{"compound": "PbAt2", "space_group": "R-3m", "method": "DD-r2SCANH", "theoretical electronic band gap [eV]": 2.52}
{"compound": "TiNb₅NiPt intermetallic", "space_group": "Pmm2", "system": "+1.5% biaxial strain in the (100) plane", "method": "DFT-r2SCAN", "V/N [Å³/atom]": 16.9}
{"compound": "Br2 Ge1 La2", "space_group": "P3̄m1", "system": "+3.38% shear strain between [1-100] and [11-20]", "method": "TPSSh", "theoretical electronic band gap [eV]": 0.62}
{"compound": "titanium chromium nitride (Ti₂CrN₃)", "space_group": "I4/mmm", "system": "-1.5% biaxial strain in the (001) plane", "method": "DFT-HSE06", "maximum local spin moment [μ_B]": 2.406}
{"compound": "BaSrFe2O6", "space_group": "P4/mmm", "system": "+6.75% shear strain between [001] and [100]", "method": "DFT-r2SCAN", "remark": "doubtful", "electron spin polarization in an energy window around EF [%]": 29.71}
{"compound": "ordered Ga₀.₅Al₀.₅Sb₀.₆₂₅As₀.₃₇₅", "space_group": "P3m1", "system": "-0.75% biaxial strain in the (11-20) plane", "method": "PET-MAD-S 1.6+D3(BJ) (machine-learned potential)", "V/N [Å³/atom]": 26.1}
{"compound": "K₅AuBi₂ intermetallic", "space_group": "R3̄m", "method": "DFT-PBEsol", "polycrystalline shear modulus in the Voigt-Reuss-Hill approximation [GPa]": 5.30, "VRH Young's modulus [GPa]": 14.29, "elastic modulus C11 [GPa]": 29.09, "elastic modulus C12 [GPa]": 13.77, "elastic modulus C13 [GPa]": 3.97}
{"compound": "ordered Cd₂SnS₁.₅Se₁.₅", "space_group": "Cm", "method": "DFT-r2SCAN", "V/N [Å³/atom]": 23.0}